{"compound": "MnMgBiO₆", "space_group": "No. 2", "method": "r2SCAN", "NV (300 K) [cm⁻³]": 5.1e+19, "energy separation to the next valence band of the same spin [eV]": 0.04, "absolute energy difference between the majority- and minority-spin VBMs [eV]": 0.15}